Computed values

With ωB97X-D3(BJ), we obtain for the MoOCl3···N2H4 reactant complex on the gas-phase addition pathway to Mo(NH2NH)(OH)Cl3 (calculated as a doublet) an entropy change from the isolated reactants at 298 K and 1 bar of -182.9 J/(mol K), a Hirshfeld charge of the first reactant fragment of -0.27 e and a Nα − Nβ on the first reactant fragment of 0.99.